Simulation summary

Al(111) contact to SrBi$_2$O$_4$(100), lattice match 2 | r2SCAN+rVV10 with HSE06 band edges (remark: this method failed a lab check: a barrier's change between two metals on one substrate) | electron barrier: 0.857 eV | hole barrier: 2.68 eV
Fm-3m Au(110) on P-62m CaAgP(10-10) | r2SCAN+rVV10 (remark: this method failed a lab check: work of separation) | work of separation: 2.09 J/m²